DFT results

r²SCAN+rVV10 run on KCd2Bi2 (P4/nmm) finished: net magnetization = 0.0 Bohr magnetons per atom
r²SCAN+U, with HSE06's ε∞ run on NiTeO4 (P2/c) finished: highest optical phonon frequency for q → 0 including the nonanalytic term = 804 cm^-1, static birefringence = 0.33
r²SCAN+rVV10 with independent particles and HSE06's gap run on Ca3AlAs3 (Pnma) finished: polarization-dependent absorption edge shift = 0.26 eV, independent-particle electronic dielectric constant = 8.52, theoretical maximum solar cell efficiency for a film 500 nm thick = 17.9 %, α at λ = 589 nm = 1.85 per μm
DFT-r2SCAN run on LiInGe2O6 (C2/c) finished: volume = 12 Å3/atom
r²SCAN+rVV10 run on In3S4 (P-43m) finished: reflectance difference between polarizations at 633 nm = 0 points, imaginary part of the interband dielectric function averaged over 800–2500 nm = 0.5, spectrally averaged (700–1350 nm) volume-normalised absorption of a small nanosphere in water = 19.0 μm² per μm³, spectrally averaged (400–700 nm) volume-normalised absorption of a small nanosphere in water = 2.0 μm² per μm³
Boltzmann equation in r²SCAN run on NiGeF6 (R-3) finished: off-diagonal fraction κOD/κL at 300 K (BTE, r2SCAN) = 3.29 %, mean phonon Γ/ω at 300 K (r2SCAN BTE) = 2.00 %
DFT-HSE06 run on CaY2Te4 (P2/m) finished: calculated energy band gap = 1.3 eV
DFT-r2SCAN run on Sc2Ag3 (I4/mmm) finished: volume = 19 Å3/atom
DFT (LDA) run on Ti3PbC (Pm-3m) finished: compression modulus = 166 GPa
PBEsol with the coupling to phonons run on Nb2CS MAX phase (P63/mmc) finished: electronic heat capacity coefficient γel = 6.08 mJ/(mol K²)
a fit to the RPA's screening (on r²SCAN's bands) run on Ca4ZnO5 (I4) finished: inverse screening length = 1.45 Å⁻¹
DFT-r2SCAN run on NaCaTa2O6 (R32) finished: net transport spin polarization along the majority-spin direction = 0.00 %, lowest intraband plasma frequency over all polarization directions = 3.72 eV, plasma frequency maximized over polarization directions = 3.88 eV, resistivity scaling figure of merit ρ0 × λ = 19.8 10⁻¹⁶ Ω m², ρ × λ (best axis) = 18.7 10⁻¹⁶ Ω m², ρ × λ (worst-case axis) = 20.4 10⁻¹⁶ Ω m²
DFT-r2SCAN run on CsMg4P3 (P4/mmm), (0 0 1)-oriented surface finished: E_vac − E_VBM = 2.5 eV
DFT-r2SCAN run on Sc2Fe2Si2C (C2/m) (remark: the magnetic order is undecided) finished: highest magnetic moment on any atom = 0.35 μ_B, μ_0M_s = 0.00 T, abs((N_↑ − N_↓)/(N_↑ + N_↓)) at EF = 0.00 %, energy change from FM to the most stable non-FM ordering = -3 meV per magnetic atom
DFT-r2SCAN run on Zr3C2N (P-3m1) finished: line resistivity at 8 nm linewidth and 300 K (square cross-section, r2SCAN with any spin-orbit coupling correction) = 28.0 uOhm cm, electron Drude lifetime τD at T = 300 K from r2SCAN, with spin–orbit correction if any = 15.1 fs, electron-phonon resistivity at 77 K in the Ziman approximation = 0.70 uOhm cm, plasma frequency (r2SCAN, with any SOC correction) = 5.16 eV, (1/ρ)(dρ/dT) of the phonon-limited resistivity at 300 K in r2SCAN with any SOC correction = 0.496 % per K, r2SCAN electrical resistivity anisotropy ratio (max/min, including any SOC correction) = 1.72
DFT-r2SCAN run on SmMoO4Cl (C2/m) finished: volume = 18 Å3/atom
DFT-r2SCAN run on Ca3GdTe4 (R-3m), temperature: 300 finished: r2SCAN BTE 4ph share of heat-carrying phonon scattering at T = 300 K = 11.9 %, phonon MFP at 50% of cumulative κL at 300 K from the Boltzmann transport equation with r2SCAN = 51.7 nm
DFT-r2SCAN run on NdAuGa3 (I4mm) finished: Ep,mid/Ep,max of the three principal plasma energies = 1, solar absorptance of a flat surface = 38 %, light transmittance τv of a layer of thickness 10 nm under daylight illumination = 16 %, LSPR quality factor −ε′/ε″ (λ = 300 nm) = 0.56, reflectance at 300 nm = 59 %, reflectance difference between polarizations at 300 nm = 3 points
Eliashberg theory (on r²SCAN's linear response, with PBEsol's spin-orbit correction) run on Hf2ZrSi2 (Cmmm), spin-orbit: if heavy finished: isotropic Eliashberg Tc (r2SCAN, SOC-corrected where applicable) = 0.2 K, anisotropic Eliashberg Tc (r2SCAN, with any spin-orbit correction) = 0.3 K, electron-phonon coupling constant = 0.37, ω_log = 18.0 meV, electronic heat capacity coefficient calculated with r2SCAN, after any correction for spin-orbit interaction = 11.14 mJ/(mol K²), clean-limit London penetration depth (r2SCAN, with any spin-orbit correction) = 69 nm
r²SCAN+rVV10 run on Sc6BeTe2 (P-62m) finished: crystal density = 4.57 g/cm^3, energy above the convex hull of competing phases = 7 meV per atom, cohesive energy (E_coh) = 4.45 eV atom⁻¹, electronic density of states at the Fermi level N(EF) = 0.85 per eV per atom
DD-r²SCANH with spin-orbit coupling run on In2GeS4 (C2/m) finished: energy by which the lowest direct gap exceeds the band gap with the DD-r2SCANH functional = 0.58 eV
DFT-r2SCAN run on Gd4Ga2O9 (P2_1/c) finished: crystal density = 6.98 g/cm^3, energy above the convex hull of competing phases = 27 meV per atom, cohesive energy (E_coh) = 6.35 eV atom⁻¹
DFT-r2SCAN run on Pr3Mo2N6 (I4/mmm), (1 1 0)-oriented surface finished: work function φ = 4.0 eV
perturbation theory (r²SCAN) run on In2TeSe2 (I4_1md) finished: optical dielectric constant (AMSET input) = 6.0
r²SCAN+rVV10 run on CdZnTe2 (I-42d) finished: crystal density = 5.77 g/cm^3, energy above the convex hull of competing phases = 4 meV per atom, cohesive energy (E_coh) = 2.53 eV atom⁻¹
r²SCAN+rVV10 run on Ba3Ge2P4 (P21/c) finished: E_form = -0.9 eV atom⁻¹
r²SCAN, for the best-conducting or the mean polarisation run on Y4Zn2O (C2/m) (remark: above a zero of ε1 at 0.93 eV that is too damped to count) finished: lowest plasmon energy ħω_p (highest-conductivity or averaged polarization) = 13.17 eV
DFT-HSE06 run on PbTi3O7 (P2_1/m) finished: lattice thermal conductivity (LTC) along the highest-LTC direction, HSE06-BTE, 300 K = 3.87 W/mK
HSE06 without spin-orbit coupling, at 300 K run on NaGaTe2 (I4/mcm), carriers: holes finished: valence-band DOS mass md* (HSE06 without SOC) = 1.45 mₑ
r²SCAN+rVV10 run on Ni2PdS4 (Imma), (110) surface finished: γ_surf = 0.9 J/m^2
DFT-r2SCAN run on Hf2Mn (Fd-3m), (1 1 0)-oriented surface finished: γ_surf = 2.0 J/m^2
DFT-r2SCAN run on Fe8Co2Si (C2/m), (40-3) surface finished: work function φ = 4.8 eV